Calculations on Ba6Te5Se (C2/m, #12) with HSE06 + SOC yield an intrinsic thermopower along the most conductive direction at 900 K of -389 μV K⁻¹, an intrinsic Seebeck coefficient along the second most conductive axis at 900 K of -349 μV K⁻¹ and an intrinsic S at T = 900 K along the principal axis with the smallest σ of -337 μV K⁻¹. Calculations on ErIr3B2 (P6/mmm) with HSE06 yield an intrinsic Seebeck coefficient along the a axis at 300 K of -2 μV K⁻¹, an intrinsic Seebeck coefficient along the a axis at 600 K of -5 μV K⁻¹, an intrinsic Seebeck coefficient along the a axis at 900 K of -9 μV K⁻¹, an undoped c-axis Seebeck coefficient at 300 K of -7 μV K⁻¹, an undoped c-axis Seebeck coefficient at 600 K of -12 μV K⁻¹ and an undoped c-axis Seebeck coefficient at 900 K of -17 μV K⁻¹.